Calculated properties

With LAK on r2SCAN geometries, we obtain for an O atom (bonded to 1 In and 2 Ga at 1.83 to 2.22 Å) in InGaZnO4 in a low-density amorphous state at 4.75 g/cm³ (quenched sample no. 7, free of defects) (remark: such values missed their lab check; a learned potential made the glass) a ¹⁷O NMR quadrupolar coupling parameter C_Q of 3.44 MHz.